α-phase In2Se3 monolayer, at +2% biaxial strain, uniform polarization reversal at fixed lattice
functional: DFT (LDA)
remark: not checked against measurements
switching barrier: 57.33 meV per 5-atom cell